According to ωB97M-V/SMD//B3LYP-D4 with no outer waters, aqueous [Pb(C6H4O2)(OH)]⁻ (distorted trigonal pyramidal, singlet, ligand bound by 2 phenolic O; ligand, in any protonation state: catecholate) has an intrinsic atomic orbital charge on Pb of 1.16 e, an intrinsic atomic orbital charge on the catecholate ligand of -1.47 e, an intrinsic atomic orbital charge on the hydroxide ligand of -0.69 e and an intrinsic atomic orbital charge on the most positive H of 0.357 e.